{"compound": "ScAuSi", "space_group": "F4̄3m", "system": "element: Au", "method": "PBEsol, harmonic", "single-axis r.m.s. vibration amplitude of gold at 298 K calculated with the PBEsol functional [angstrom]": 0.080}
{"compound": "HfPdAu₂", "space_group": "Pmn2₁", "system": "element: Au", "method": "PBEsol, harmonic", "single-axis r.m.s. vibration amplitude of gold at 298 K calculated with the PBEsol functional [angstrom]": 0.071}